Simulation summary

freestanding (110)-oriented HfO2 thin film 8 cation layers thick, cut from the ferroelectric orthorhombic Pca2_1 phase, polar axis c, 1×2 cell, bare
functional: r2SCAN+rVV10
remark: this method missed its lab check
surface relaxation of the metal-layer spacing d_1,2 compared with the bulk crystal (first layer outermost, mean of both surfaces): -17.4 %
surface relaxation of the metal-layer spacing d_2,3 compared with the bulk crystal (first layer outermost, mean of both surfaces): 7.9 %
surface relaxation of the metal-layer spacing d_3,4 compared with the bulk crystal (first layer outermost, mean of both surfaces): -5.6 %
surface relaxation of the metal-layer spacing d_4,5 compared with the bulk crystal (first layer outermost, mean of both surfaces): 3.3 %